DFT results

Crystal & Space group & Method & Result \\
\hline
NaCuHgSiS4 & I-4 & PET-MAD-S 1.6 (machine-learned potential) & shear modulus (Hill average) 18.74 GPa; Young's modulus (Hill average) 50.65 GPa; elastic constant C11 75.57 GPa; elastic constant C12 48.98 GPa; elastic constant C13 47.70 GPa; elastic constant C33 71.55 GPa \\
BaSr2Mg2O5 (barium strontium magnesium oxide) & C2/m & rigid-ion Morse (force field) & lowest optical phonon at the zone centre (negative if imaginary) -178.2 cm⁻¹ \\